According to DFT-r2SCAN, interstitial H in amorphous InGaZnO4 of low density (4.75 g/cm³) (charge -1, as a hydroxyl whose O is bonded to Zn at 2.00 Å, In at 2.33 Å, In at 2.48 Å, with the next O 2.5 Å from H) (remark: a learned potential made the glass; this method's wavenumbers just missed their lab check) has an ω(O-H), harmonic stretch of 3675 cm-1, a bond length d(O-H) of 0.971 Å and a net charge on H by Bader partitioning of 0.58 e.